crystal	symmetry	system	theory	remark	result
I-loss channel forming SnO⁻ in DEA to gaseous SnOI	-	-	PBE0-D3(BJ)//ωB97X-D3(BJ)	not checked against measurements	thermodynamic threshold (T = 0 K) 0.28 eV
gas-phase dissociation Hdmae → (CH3)2NCH2CH2 + OH	-	parent molecule: 2-dimethylaminoethanol	PBE0-D3(BJ)//ωB97X-D3(BJ)	not checked against measurements	bond dissociation energy D_0 3.95 eV
NH₃(ads) → NH₂(ads) + H(ads) on Al₃Sc(111) with mixed Al/Sc termination	-	-	rev-vdW-DF2	-	N–H distance in the transition state, breaking bond 1.32 Å; magnitude of the TS imaginary frequency with the slab atoms held fixed 1324 cm⁻¹; transition-state net Bader charge of the adsorbate -0.70 e; zero-point energy contribution to the forward activation barrier -0.18 eV
complex stacking fault on (1 1 1) with displacement vector 1/6[1 1 -2] in L12 Al3Lu	-	-	DFT (PBEsol)	not checked against measurements	stacking fault energy 0.560 J/m²
pristine rutile SnO₂(110)	-	surface O atom (bonded to 2 Sn, and to Mo of the adsorbate; level with the adsorbate-free surface's top heavy atom) beside the adsorbed product of the step MoO2Cl2 → MoO2Cl* + Cl*, coverage 0.78 × 10¹⁴ cm⁻²	r2SCAN ΔSCF on r2SCAN+rVV10 geometries	its lab check passed, but had no case like this; the product may have lower forms	E_B(O 1s) (adsorbate-free surface E_vac = 0, calibrated to one experimental line) 536.71 eV; O 1s core-level shift with respect to the substrate line -0.23 eV; ΔBE_initial(O 1s) vs. substrate peak -0.04 eV; final-state term of ΔE_B(O 1s) relative to the substrate peak -0.19 eV
diamond cubic elemental silicon	#227	B_Si–Siᵢ center, charge 0, spin 1/2, about Cs symmetry, nucleus: Si with 4 Si at 2.35 to 2.36 Å, 5.61 Å from the atom with the most spin, mean of 2 alike	r2SCAN on HSE06 geometries	this charge is never the stable one; the isotropic part lacks core polarization	²⁹Si isotropic hyperfine coupling constant -24.2 MHz; anisotropic ²⁹Si hyperfine constant b (A∥ = a + 2b) -2.33 MHz
SiCl₂SiCl₃* decomposition to SiCl₃* + SiCl₂* on an Si-terminated PtSi(011) slab with axes labelled so that b < a < c	-	-	rev-vdW-DF2	the saddle is mainly another motion than the bond's breaking; further bonds break past the saddle	d_TS(Si–Si) of the breaking bond 2.49 Å; magnitude of the TS imaginary frequency with the slab atoms held fixed 24 cm⁻¹; transition-state net Bader charge of the adsorbate -0.32 e; zero-point energy contribution to the forward activation barrier -0.04 eV
Cs/1H-MoS₂ monolayer with one upper-face S monovacancy (one Cs atom, no substrate)	-	-	HSE06+rVV10 on r2SCAN+rVV10 geometries	the same calculation in r2SCAN+rVV10 missed its lab check	E_b at the lowest-energy site, relative to the free atom (positive = bound) 3.39 eV; saddle-point energy for passing through, measured from the free-atom limit 7.79 eV; energy of the most strongly bound site measured from the adatom state on the pristine sheet -1.22 eV; energy at the through-sheet saddle point with respect to an adatom on the defect-free sheet 9.97 eV